First-principles data

PtSbS (space group P213), at 6 GPa by MS-PBEl (remark: doubtful) => refractive index at 589 nm 3.498, extinction coefficient at 589 nm 1.484, refractive index at 193 nm 1.844
Ta$_{2}$TiWCo$_{8}$ (space group P$\bar{4}$m2, #115), under 8 GPa pressure by DFT-PBEsol => refractive index at 589 nm 2.668, refractive index at 193 nm 1.280
V5RhIn2 (space group P-4m2) by DFT (r2SCAN) (remark: doubtful: two programs disagree under PBEsol) => refractive index at 589 nm 3.127, extinction coefficient at 589 nm 3.841, extinction coefficient at 193 nm 1.971
V$_{5}$Ir (space group Cmmm, #65), under 8 GPa pressure by DFT (r2SCAN) (remark: doubtful: two programs disagree under PBEsol) => refractive index at 589 nm 3.494, extinction coefficient at 589 nm 4.180, extinction coefficient at 193 nm 2.628
KAgCl$_{3}$ (space group R$\bar{3}$c, #167), initially R3c by DFT (r2SCAN) => refractive index at 589 nm 0.740, extinction coefficient at 589 nm 0.911, refractive index at 193 nm 1.744, extinction coefficient at 193 nm 0.474
CuNiAgIn (space group Pmm2, #25), lattice fixed to that of CuAuAgIn by DFT-PBEsol (remark: doubtful) => refractive index at 589 nm 2.123
W$_{3}$MoMn$_{8}$ (space group P3m1, #156) by DFT-PBEsol => refractive index at 589 nm 3.226, refractive index at 193 nm 1.007
InBiSb$_{2}$S$_{3}$Te$_{3}$ (space group Cm, #8), Cm configuration, 100% heteroatomic pairs by r2SCAN+D3(BJ) (remark: doubtful) => refractive index at 589 nm 4.925
YAsTe (space group Pnma, #62) by TASK => refractive index at 589 nm 3.780, refractive index at 193 nm 1.624, extinction coefficient at 193 nm 2.285
Rb2In2PbSn (space group P4mm) by r2SCAN+D3(BJ) => refractive index at 589 nm 3.149, refractive index at 193 nm 0.419, extinction coefficient at 193 nm 1.445
MoZrCN (space group P4mm) by DFT (r2SCAN) => refractive index at 589 nm 2.644, refractive index at 193 nm 2.196, extinction coefficient at 193 nm 1.978
Mn$_{2}$IrCo$_{2}$PdGa$_{2}$ (space group P$\bar{4}$m2, #115) by DFT (r2SCAN) (remark: doubtful: two programs disagree under PBEsol) => refractive index at 589 nm 3.758, extinction coefficient at 589 nm 2.694
MoCo4Cu (space group I422) by DFT-PBEsol (remark: doubtful: two programs disagree under PBEsol) => refractive index at 589 nm 4.091, extinction coefficient at 589 nm 4.229, extinction coefficient at 193 nm 2.303
NbCo$_{4}$Ti$_{5}$ (space group P4/mmm, #123) by DFT (r2SCAN) (remark: doubtful: two programs disagree under PBEsol) => refractive index at 589 nm 3.848, extinction coefficient at 193 nm 2.299
L10 NbIr, +2% [001] uniaxial strain, lateral dimensions fixed by DFT (r2SCAN) (remark: doubtful: two programs disagree under PBEsol) => refractive index at 589 nm 4.582
BaSrSb$_{2}$O$_{6}$ (space group Cm, #8) by DFT-PBEsol (remark: doubtful: two programs disagree under PBEsol) => refractive index at 589 nm 2.636
CsFeO$_{6}$I (space group P312, #149), under 5 GPa pressure by DFT-PBEsol => refractive index at 589 nm 2.920, extinction coefficient at 589 nm 0.295, refractive index at 193 nm 1.607, onset of strong absorption (10 per μm) 2.218 eV
TlVBr$_{6}$ (space group F$\bar{4}$3m, #216) by DFT-PBEsol (remark: doubtful: two programs disagree under PBEsol) => refractive index at 589 nm 1.884
CaSn$_{2}$Se$_{3}$ (space group P$\bar{3}$m1, #164) by DFT-PBEsol (remark: doubtful: two programs disagree under PBEsol) => refractive index at 589 nm 5.110
AlBiSe (space group Pnma) by hybrid DFT (HSE06) (remark: doubtful) => refractive index at 589 nm 3.648, extinction coefficient at 589 nm 0.424
Nb, biaxial ε$_{∥}$ = -1.6%, (110) plane by DFT-PBEsol (remark: doubtful: two programs disagree under PBEsol) => refractive index at 589 nm 2.910; vs lab value: unstrained Nb (Im-3m): refractive index 2.26 (at 472 nm, bulk sample)
Zr$_{2}$AuIn$_{3}$ (space group R$\bar{3}$m, #166) by DFT (r2SCAN) (remark: doubtful) => refractive index at 589 nm 3.368
WRh$_{3}$ (space group P6$_{3}$/mmc, #194) by DFT-PBEsol (remark: doubtful: two programs disagree under PBEsol) => refractive index at 589 nm 5.617, extinction coefficient at 193 nm 2.541
Tl$_{2}$SnSeTe (space group P2$_{1}$/m, #11), lattice fixed to that of K$_{2}$SnSeTe by DFT-PBEsol => refractive index at 589 nm 4.044, extinction coefficient at 589 nm 2.142, refractive index at 193 nm 0.777, extinction coefficient at 193 nm 1.546
NiTi austenite, under 4 GPa pressure by DFT-PBEsol (remark: doubtful: two programs disagree under PBEsol) => refractive index at 589 nm 2.780
W8SiC3 (space group R-3m) by DFT-PBEsol (remark: doubtful: two programs disagree under PBEsol) => refractive index at 589 nm 2.926, extinction coefficient at 589 nm 2.913, extinction coefficient at 193 nm 2.453
Ba3SrNi2P2O12 (space group P-4m2) by DFT (r2SCAN) => refractive index at 589 nm 1.928, refractive index at 193 nm 2.059, extinction coefficient at 193 nm 0.190
HfZrMoSe$_{6}$ (space group R3, #146) by rev-vdW-DF2 (remark: doubtful) => refractive index at 589 nm 2.323, extinction coefficient at 589 nm 1.633
Rb$_{2}$Al$_{2}$PbSn (space group P4mm, #99), lattice fixed to that of Rb$_{2}$In$_{2}$PbSn by DFT (r2SCAN) => refractive index at 589 nm 2.300, refractive index at 193 nm 0.317, extinction coefficient at 193 nm 1.480
B2 TiRu (space group Pm-3m), +6.75% shear strain between [110] and [001] by DFT-PBEsol (remark: doubtful: two programs disagree under PBEsol) => refractive index at 589 nm 4.987, extinction coefficient at 193 nm 2.647
GeSiO$_{3}$ (space group Pm$\bar{3}$m, #221), lattice fixed to that of GeTiO$_{3}$ by hybrid DFT (HSE06) (remark: doubtful: two programs disagree under PBEsol) => refractive index at 589 nm 2.406
Cu$_{4}$FeAl$_{5}$ (space group P4/mmm, #123) by DFT-PBEsol (remark: doubtful) => refractive index at 589 nm 2.902, refractive index at 193 nm 1.179